DFT results

Task: estimate the Boltzmann equation in r2SCAN+U result for BaMn2O(PO4)2 (C2) (remark: without scattering by spins).
Answer: lattice thermal conductivity anisotropy κ_max/κ_min at 300 K (r2SCAN+U, BTE) 3.61, minimum over directions of the lattice thermal conductivity κl at 300 K from Boltzmann transport using r2SCAN with a Hubbard U correction 1.16 W/mK, r2SCAN+U BTE lattice thermal conductivity κ_lat at 300 K, averaged over x, y and z 2.69 W/mK and average lattice thermal conductivity at 300 K for a grain size of 50 nm (r2SCAN+U) 1.9 W/mK

Task: estimate the r2SCAN result for L12 MnZn3 (Pm-3m).
Answer: crystallographic density Dx 7.54 g/cm^3, signed distance to the hull of all other phases (positive above) -20 meV/atom, energy of cohesion 2.01 eV atom⁻¹ and total density of states (TDOS) at EF 0.37 per eV per atom

Q: What does MPB, on r2SCAN with the gap of HSE06 give for Sr2ScTaO6 (P21/c)?
A: The min. wavelength for anomalous dispersion (negative β2) in a waveguide is 602 nm.

Task: estimate the r2SCAN result for rhombohedral Ti3Co4Ga intermetallic (No. 166).
Answer: atomic volume 12.8 A^3/atom

Task: estimate the r2SCAN+rVV10 result for InSnSb (P3m1).
Answer: hyperbolic bandwidth 0.00 eV, chroma 2, CIE L* 91.1, CIELAB red–green component 0.00, color coordinate b* -2 and minimum plasma energy over polarizations 6.17 eV

Task: estimate the HSE06 with spin-orbit coupling where it matters, averaged at 300 K, over all directions result for monoclinic silver rhodium sulfide AgRhS2 (No. 11).
Answer: average hole effective mass (HSE06) 1.94 m_e

Task: estimate the r2SCAN+rVV10 result for tetragonal lanthanum gallium telluride La5GaTe4 (No. 87).
Answer: ωp,mid/ωp,max (principal values) 0.87, integrated solar absorptance A_sol of an optically flat surface 62 %, visible light transmittance of a film 10 nm thick 56 %, plasmonic quality factor −ε1/ε2 at 633 nm 0.00, reflectivity R(λ = 633 nm) 32 % and difference in reflectivity between polarization directions at a wavelength of 633 nm 0 points

Q: What does r2SCAN+U give for forsterite (dimagnesium silicate)?
A: The ε_inf is 2.72, the min. optical phonon freq. (Γ point) is 103 1/cm and the frequency of the highest optical mode at the Γ point (LO–TO splitting included) is 1076 1/cm.